ZrNiAl-type LaPtSn
functional: PBEsol + spin-orbit coupling
superconducting Tc (mu* = 0.10): 0.00 K
superconducting Tc (mu* = 0.16): 0.00 K

LaIr₂GeSi (I4mm)
functional: r2SCAN meta-GGA
superconducting Tc (mu* = 0.10): 0.00 K
superconducting Tc (mu* = 0.16): 0.00 K

La₃Te₂S (P3̄m1)
functional: PBEsol + spin-orbit coupling
superconducting Tc (mu* = 0.10): 0.31 K
superconducting Tc (mu* = 0.16): 0.00 K

BaCu₂Sb₂ (P4/nmm)
functional: r2SCAN meta-GGA
superconducting Tc (mu* = 0.10): 0.00 K
superconducting Tc (mu* = 0.16): 0.00 K

Pt₂PdIn (P4/mmm)
functional: PBEsol + spin-orbit coupling
superconducting Tc (mu* = 0.10): 0.11 K
superconducting Tc (mu* = 0.16): 0.00 K

Sr₁₀Si₁₀O (Immm)
functional: r2SCAN meta-GGA
superconducting Tc (mu* = 0.10): 10 K
superconducting Tc (mu* = 0.16): 7.5 K

CaGaSn (P6₃/mmc)
functional: PBEsol + spin-orbit coupling
superconducting Tc (mu* = 0.10): 0.00 K
superconducting Tc (mu* = 0.16): 0.00 K

Ge₅Te₆ (R3̄m)
functional: PBEsol + spin-orbit coupling
superconducting Tc (mu* = 0.10): 2.8 K
superconducting Tc (mu* = 0.16): 1.3 K